Simulation summary

Within DD-r2SCANH, CsRb3Pb4Br12 [Im-3m] is found to have a calculated band gap of 3.03 eV.
Within HSE06+D3(BJ), ThNI (thorium nitride iodide) [P4/nmm, #129] is found to have a calculated band gap of 3.74 eV.
A (010) slab of Zn3SeTe2 [Cc, #9] (d_slab = 18.8 Å) was studied in HSE, where its calculated band gap equals 2.33 eV.
A (110) slab of TaMnFeSn [F-43m, #216] (d_slab = 12.9 Å) was studied in r2SCAN+rVV10, where its calculated band gap equals 0.00 eV.